a-InGaZnO4 with an OH site density of 6.9 sites/nm², HfCl4 adsorbed, 1.16 nm² cell, gas at 10 Pa by transition-state theory on r²SCAN+rVV10 (remark: not checked against measurements; includes a rearrangement of the surface; one patch of a glass that a learned potential made; the adsorbed molecule has a nearly broken bond; the slab has a lower form) -> lg θeq for molecular adsorption at 250 °C, with no reactions considered 0.0